DFT results

Mg3CdTe4 (P-43m), interstitial Si, an ordered alloy; hybrid DFT (HSE06) (remark: a lower state may be missing; the guest may have taken a host atom's site; a further charge may be stable; this method missed its lab check); most positive stable charge state 4 e
reaction O2* → 2 O* on Si-terminated Mo3Si(110) precovered with 17.0 O per nm², 1.35 nm² cell; harmonic transition-state theory on rev-vdW-DF2 (remark: this method missed its lab check on clean surfaces' barriers; the layer has a lower arrangement that the search missed; the surface itself rearranges; counts from the reactant's rearranged layer; the search may have missed a lower arrangement of the layer; may include a further rebuilding of the surface; any barrier to entering the layer is left out); log10 of the reactive sticking coefficient at 300 °C, neglecting site blocking by the layer 0.0
gas-phase ion-pair formation e⁻ + Nb(NMe2)2 → Nb(NMe2)⁻ + NMe2⁺ (rearranged) + e⁻; r²SCAN-D4//ωB97X-D3(BJ) (remark: not checked against measurements); thermochemical threshold at 0 K 9.02 eV
a Ge dangling bond (backed by two Si and one Ge) near the interface of SiO2 on relaxed Si0.25Ge0.75(001), 1.4 Å into the Si0.25Ge0.75 from interface 1, total charge 0, reaction: Ge-H → bare Ge + H in a nearby bond; HISS (remark: one path at one site in one model; the same calculation in HSE06 missed its lab check); ΔE = E_final − E_initial 1.73 eV